Computed values

Calculations on a (001) slab of Ti₂Nb₃N₅ (titanium niobium nitride) [C2/m] (19.4 Å thick layer) with hybrid DFT (HSE06) (remark: doubtful: it includes the strain energy of another functional's geometry) yield a surface energy of 1.79 J/m².

With SevenNet-l3i5 (machine-learned potential), we obtain for a (0001) slab of CaY₃ intermetallic [P6₃/mmc] (11.4 Å thick layer) a surface energy of 0.41 J/m².

With SevenNet-0 (machine-learned potential), we obtain for a (110) slab of Ta₂NbRu intermetallic [Fm-3m] (13.5 Å thick layer) a surface energy of 2.17 J/m².

With DFT (r2SCAN), we obtain for the (100) surface of CaCu2GeS4 [I-42m] (14.5 Å film) a surface energy of 0.72 J/m².